First-principles data

At the RPBE ΔSCF on r2SCAN+rVV10 geometries level, a surface Mo atom (bonded to 10 Mo, and to Cl and W of the adsorbate; level with the adsorbate-free surface's top heavy atom; one of 2 alike) beside intact adsorbed WCl5 on Mo(110) (clean surface) (coverage 0.89 per nm²) (remark: its lab check passed, but had no case like this; at best metastable, as a reacted form is lower) shows a Mo 3d5/2 core-level binding energy (CLBE, Fermi-level reference, aligned to one measured peak) of 227.60 eV and a Mo 3d5/2 binding energy shift relative to the substrate peak of -0.29 eV.

According to PBEsol ΔSCF on r2SCAN+rVV10 geometries, a Mo atom (in ClMoO2; bonded to 2 O and Cl, and to C of the surface) of the adsorbed product of the step C-H* + MoO2Cl2 → C-MoO2Cl* + HCl on diamond (111) capped by a monolayer of H, one on each top C (coverage 1.14 per nm²) (remark: its lab check passed, but had no case like this; its calibration, in a metal, may not carry over; the product may have lower forms; less sure, as electrons probably drifted into a level that the hole pulls down; functionals disagree widely; less sure for a transition metal in a compound) has a Mo 3d5/2 core-level binding energy (CLBE, from the surface's pre-adsorption vacuum level, aligned to one measured peak) of 235.14 eV.

At the r2SCAN ΔSCF level, a Mo atom (bonded to 1 O at 2.38 Å, 1 B at 2.44 Å and 9 Mo at 2.61 to 3.19 Å; bonded to the added B; in the electrode's outer plane) at interstitial B (1.7 Å into the amorphous SiO2 from the electrode's outer plane) in a stack of amorphous SiO2 between Mo(110) electrodes with 1.8 more O per nm² (remark: atoms' shifts narrowly missed their lab check; one small model of the interface; the stack has a lower, rebuilt form; includes a wider rearrangement of the stack) shows a Mo 3d5/2 XPS peak position in binding energy (EF = 0, calibrated to one measured peak) of 227.98 eV and a Mo 3d XPS chemical shift from the mean line of the electrode interior in the defect-free stack of -0.09 eV.